DFT results

When a B atom (bonded to 3 H, and to O of the surface) of intact adsorbed BH3 on α-quartz SiO2(0001) with a geminal silanol density of 9.7 nm⁻² (surface coverage 0.70 nm⁻²) is calculated with r2SCAN ΔSCF on r2SCAN+rVV10 geometries (remark: its lab check passed, but had no case like this), the B 1s binding energy (referenced to the vacuum level of the adsorbate-free surface, calibrated to one measured line) is 194.67 eV.